Computed values

MgPb4SnSe5S [Pm, no. 6] / PET-OMAD-S (machine-learned potential) / VRH shear modulus G 23.86 GPa / Hill Young's modulus EH 61.62 GPa / max. Γ phonon freq. (computed cell) 204.1 cm⁻¹ / mixing enthalpy with respect to P2/m MgPb4SnS6 and P2/m MgPb4SnSe6 2.265 meV/atom